Task: estimate the HSE06 hybrid DFT result for La on Si's site near the interface of nitrided SiO2 on the polar faces of 4H-SiC (2.9 Å into the 4H-SiC from interface 1 (4H-SiC Si face (0001), SiO$_2$ nitrided)) (remark: one site in one model; a metastable level).
Answer: ε(+2/+1) − E$_{VBM}$, 4H-SiC 0.53 eV and ε(+1/0) − E$_{VBM}$, 4H-SiC 0.39 eV

Q: What does HSE06 hybrid DFT give for interstitial C near the interface of Al2O3 on 4H-SiC(0001) (1.1 Å into the amorphous Al2O3 from interface 1, the Si face, (0001), of 4H-SiC against Al2O3, bonded to 1 Al + 2 O at charge +2, bonded to 3 Al + 1 O at charge -2) (remark: one site in one model; includes a wider rearrangement of the stack; this method missed its lab check)?
A: The ε(+2/+1) − E$_{VBM}$, 4H-SiC is 1.34 eV, the +2/+1 transition level below the CBM of 4H-SiC is 1.79 eV, the E$_t$ − E$_v$ (+2/+1), a-Al$_2$O$_3$ is 3.05 eV, the E$_{CBM}$(a-Al$_2$O$_3$) − ε(+2/+1) is 2.38 eV, the ε(+1/0) − E$_{VBM}$, 4H-SiC is 1.58 eV and the +1/0 transition level below the CBM of 4H-SiC is 1.56 eV.